Calculated properties

When MnFeO3 in R3c is calculated with PBEsol (remark: not the ground state), the density of states N(E) averaged over approximately E_F ± 0.4 eV is 0.676 states/eV per atom, the spin polarization near E_F is -49.49 % and the largest single-site spin moment (m_max) is 3.689 Bohr magnetons. When Ag3Ir in Pm-3m is calculated with MACE-MPA-0 (machine-learned potential), the enthalpy of mixing ΔH_mix with respect to pure Fm-3m iridium and Fm-3m silver is 382.7 meV/atom. When a (100) slab of WGeSi in C2/m, No. 12 (4.1 Å film) is calculated with PBEsol, the calculated band gap is 0.00 eV. We ran HSE03 on Se substituting for Br in a sheet of Sc2F3Br3 (1 in 12) and found that its calculated largest energy gap near the Fermi level is 2.103 eV, its calculated occupied-unoccupied gap is 1.634 eV, its total spin magnetic moment of the cell is 1 Bohr magnetons and its largest single-site spin moment (m_max) is 0.507 Bohr magnetons. When a (11-20) slab of IrAl in R-3m, No. 166 (7.0 Å film) is calculated with LDA, the mean nearest-neighbour (NN) spacing is 2.544 Å, the height difference between the highest and lowest nuclei in the film is 5.686 Å and the minimum atomic pair distance r_min is 2.477 Å. We ran revPBE on Cr-site Pb in CrLiS2 in C2/m, No. 12 (1 in 8) (remark: doubtful: the moment doesn't fit the electron count, so bands are partly filled on this k-mesh) and found that its total spin magnetic moment of the cell is 2.889 Bohr magnetons and its largest single-site spin moment (m_max) is 2.889 Bohr magnetons. When a (10-10) slab of Al2Zn in P-3m1, No. 164 (14.5 Å film) is calculated with PBEsol, the density of states N(E) averaged over approximately E_F ± 0.2 eV is 0.334 states/eV per atom. When the (100) surface of BaHfTe3 in Pnma (4.0 Å film) is calculated with PET-OMat-S (machine-learned potential), the γ_surf is 0.54 J/m^2. We ran AM05 on alpha-Ga2O3 in R-3c, No. 167 and found that its E_form is -1.84 eV/atom. In experiments on Ga2O3 (C2/m), the formation enthalpy is -1090 kJ/mol, or -2.25 eV/atom. We ran SevenNet-l3i5 (machine-learned potential) on TiHfPbSrO6 in Pmmm, No. 47 and found that its average volume per atom is 13.3 A^3/atom. We ran r²SCAN on a (11-20) slab of Ga3P2As in P3m1, No. 156 (3.9 Å film) and found that its VBM depth below vacuum is 5.72 eV. We ran r²SCAN+rVV10 on neutral interstitial F in half-Heusler CoTiSb (24-atom cell) and found that its total spin magnetic moment of the cell is 1 Bohr magnetons and its largest single-site spin moment (m_max) is 0.847 Bohr magnetons. We ran PBEsol on a (100) slab of Al2InPAs2 in I-4m2, No. 119 (4.1 Å film) and found that its mean nearest-neighbour (NN) spacing is 2.393 Å, its height difference between the highest and lowest nuclei in the film is 2.750 Å and its minimum atomic pair distance r_min is 2.285 Å. When W substituting for V in VCoSb in F-43m (1 in 8) is calculated with PBEsol, the a is 5.767 Å, the average of the 4 shortest interatomic distances from the doping site is 2.425 Å and the relative variation of the volume per atom is 1.053 %. When a (0001)-oriented film of Al2O3 (about 13 Å thick, with Ga for the outermost Al) is calculated with LDA, the calculated E_g (direct) is 4.018 eV. When a (001) slab of rock-salt CsCl in Fm-3m, No. 225 (6.9 Å film) is calculated with WC, the calculated band gap is 4.94 eV. When bulk CsCl (Pm-3m) is measured, the band gap is 8.4 eV (approximate, exciton absorption not clearly separated, optical absorption). When Sr substituting for K in KAgO2 in Cmcm (25% Sr) is calculated with r²SCAN, the a is 4.112 Å, the unit-cell edge length b is 11.88 Å, the c lattice constant is 5.976 Å, the average of the 6 shortest interatomic distances from the doping site is 2.554 Å and the relative variation of the volume per atom is -2.159 %. We ran PBE on GaAl3Ta2Sc2Si4 in C2, No. 5 and found that its mean Ga–neighbor distance (10 nearest neighbors) is 2.835 Å and its mean Al–neighbor distance (10 nearest neighbors) is 2.823 Å. We ran optB88-vdW on a nanosheet of PtZrSn2Te2S2Se4 (remark: doubtful: it includes the strain energy of another functional's geometry) and found that its E_mix (reference: SnPtTeSSe2 and SnZrTeSSe2 sheets of the same type) is 19.87 meV/atom. We ran PBE+D3(BJ) on neutral interstitial H in zinc-blende InP (32-atom cell) (remark: doubtful) and found that its total spin magnetic moment of the cell is 0.000 Bohr magnetons and its largest single-site spin moment (m_max) is 0.000 Bohr magnetons. When a sheet of ZrSnS4 in P2/m (4 layers) is calculated with HSE03, the conduction band minimum below the vacuum level is 6.31 eV. When a (10-10) slab of CdS in P6_3/mmc, No. 194 (9.9 Å film) is calculated with HSE06@PBE, the conduction band minimum below the vacuum level is 4.82 eV. Experiment gives CdS (P63mc) an electron affinity of 4.5 eV (n-type). When Sn3Ge4Si2C in Cm is calculated with LAK (remark: doubtful: it includes the strain energy of another functional's geometry), the Sn3Ge4Si3–Sn3Ge4C3 mixing energy (Cm endmembers as reference) is 26.77 meV/atom. We ran PET-MAD-S 1.6 (machine-learned potential) on Zn6SeSTe4 in C2, No. 5 and found that its average volume per atom is 25.9 A^3/atom.